First-principles data

compound; space group; case; functional; average displacement of first-nearest-neighbor atoms away from the defect site [angstrom]; largest atomic shift in the host crystal [angstrom]
Fe2PtPdNi8; P4/mmm; neutral Pd vacancy, 48-atom cell; r²SCAN; -0.056; 0.142